DFT results

Calculations on orthorhombic In2AlAs3 (No. 44) with MACE-MPA-0 (machine-learned potential) yield a ΔE_f of -0.31 eV per atom.
With DFT (PBE), we obtain for Zn2SnGeO6 (R3) a ΔE_f of -1.49 eV per atom.
Calculations on tetragonal Ni2TaSi (No. 99) with r2SCAN meta-GGA (remark: doubtful: it includes the strain energy of another functional's geometry) yield a ΔE_f of -0.27 eV per atom.
With optB88-vdW, we obtain for tetragonal Mg2LiIr3In2 (No. 115) (remark: doubtful: it includes the strain energy of another functional's geometry) a ΔE_f of -0.36 eV per atom.
Calculations on dolomite-type CaB2SnO6 with r2SCAN meta-GGA (remark: doubtful: it includes the strain energy of another functional's geometry) yield a ΔE_f of -2.62 eV per atom.
With MACE-MPA-0 (machine-learned potential), we obtain for tetragonal ordered Sc0.8Ga0.2N (No. 87) a ΔE_f of -1.54 eV per atom.
With WC, we obtain for CsAlSe2 (Fd-3m) a ΔE_f of -0.83 eV per atom.
With PET-OMAD-S (machine-learned potential), we obtain for tetragonal ordered InP0.5As0.5 (No. 115) a ΔE_f of -0.20 eV per atom.